SiBrCl(ads) → SiCl(ads) + Br(ads) on Si-terminated C54-phase TiSi$_2$(111) | rev-vdW-DF2 (remark: the saddle has no imaginary mode on a rigid slab; the saddle is mainly another motion than the bond's breaking) | Si-Br distance in the transition state (breaking bond) 2.44 Å | net Bader charge on the adsorbate in the transition state -0.41 e | zero-point correction to the forward barrier -0.02 eV
the reaction SiHBr* → SiH* + Br* on Si-terminated tetragonal MoSi2(112) | rev-vdW-DF2 | Si-Br distance in the transition state (breaking bond) 2.40 Å | magnitude of the transition state's imaginary frequency (rigid slab) 28 cm-1 | net Bader charge on the adsorbate in the transition state -0.20 e | zero-point correction to the forward barrier -0.01 eV